First-principles data

## NaBaHfNbO6 (No. 216), W_Nb, 1 in 4
PBEsol results
remark: doubtful
substitution energy E_sub: 2.35 eV

## Nb2AlC MAX phase (No. 194), As_Nb, 1 in 16
r2SCAN+D3(BJ)-ATM+SOC results
remark: doubtful: it includes the strain energy of another functional's geometry
substitution energy E_sub: 4.36 eV

## Y3SnTe2 (No. 15), P_Te (site 2 of 2), 1 in 12
GAM results
remark: doubtful: it includes the strain energy of another functional's geometry
substitution energy E_sub: -0.30 eV

## RuIrO4 (No. 65), F_O (next to 2 Ir and 1 Ru), 1 in 16
r2SCAN+D3(BJ)-ATM results
substitution energy E_sub: -0.12 eV

## Nb2Al3 (Fdd2), Zn substituting for Al (10-fold site), 1 in 18
r2SCAN results
substitution energy E_sub: 0.17 eV

## Au5Cu (P-62m), Ag substituting for Au (next to 9 Au and 3 Cu), 1 in 30
PBEsol results
substitution energy E_sub: -0.06 eV

## Rb2PdHg2Cl8 (No. 12), Se_Cl (1-fold site), 1 in 16
HSE06 results
substitution energy E_sub: 1.79 eV

## marcasite-type NiSe2, Pt_Ni, 1 in 8
TM results
remark: doubtful: it includes the strain energy of another functional's geometry
substitution energy E_sub: 0.35 eV

## CdZn3S2Te2 (No. 8), Ga_Zn (site 6 of 6), 1 in 12
PBEsol+D3 results
remark: doubtful: it includes the strain energy of another functional's geometry
substitution energy E_sub: 0.59 eV

## Ni5GeSi (No. 123), Ga_Ge, 1 in 4
MS-PBEl results
remark: doubtful: it includes the strain energy of another functional's geometry
substitution energy E_sub: 0.11 eV

## CsRbSn2O3 (No. 166), N_O, 1 in 12
r2SCAN+D3(BJ) results
remark: doubtful: it includes the strain energy of another functional's geometry
substitution energy E_sub: 4.66 eV

## In2Ga4Te5Se, Sb_Te (site 3 of 5) in a sheet, 1 in 15
MACE-MPA-0 (machine-learned potential) results
substitution energy E_sub: 0.79 eV

## ordered In0.5Ga0.5As (No. 121), Sn_In (site 1 of 2), 1 in 8
PET-OMAD-S (machine-learned potential) results
substitution energy E_sub: 0.40 eV

## MgSc2CSb (P2/m), B substituting for C, 1 in 6
HSE06 results
remark: doubtful: it includes the strain energy of another functional's geometry
substitution energy E_sub: 0.58 eV

## In2AlN3 (No. 186), Ge_Al, 1 in 8
PBEsol results
remark: doubtful
substitution energy E_sub: 2.65 eV

## Zn2SnGeAs4 (No. 82), Si_Sn, 1 in 5
r2SCAN results
substitution energy E_sub: -0.03 eV

## Cd2In3AlO8 (No. 166), Pb_In, 1 in 6
r2SCAN+rVV10 results
substitution energy E_sub: 2.85 eV

## Mn2Ge (No. 194), Pt_Mn (11-fold site), 1 in 24
PBEsol results
substitution energy E_sub: -0.18 eV

## Sn2SSe (R3m), Ga substituting for Sn (next to 3 S), 1 in 14
PET-OMat-S (machine-learned potential) results
remark: doubtful: it includes the strain energy of another functional's geometry
substitution energy E_sub: 0.23 eV

## tetragonal SrTiO3 (I4/mcm), K substituting for Ti, 1 in 8
PBEsol results
substitution energy E_sub: 13.43 eV

## LuPdSn (No. 157), Hf_Lu, 1 in 9
BEEF-vdW results
remark: doubtful: it includes the strain energy of another functional's geometry
substitution energy E_sub: 0.92 eV

## LaO2 (No. 71), Zr_La, 1 in 10
SevenNet-0 (machine-learned potential) results
substitution energy E_sub: -0.37 eV

## Zr2V3Cr (No. 166), Ta_V, 1 in 12
PET-OMAD-S (machine-learned potential) results
substitution energy E_sub: 0.13 eV

## In6As5Sb (No. 5), Hg_In (next to 4 As), 1 in 24
r2SCAN results
remark: doubtful: it includes the strain energy of another functional's geometry
substitution energy E_sub: 1.44 eV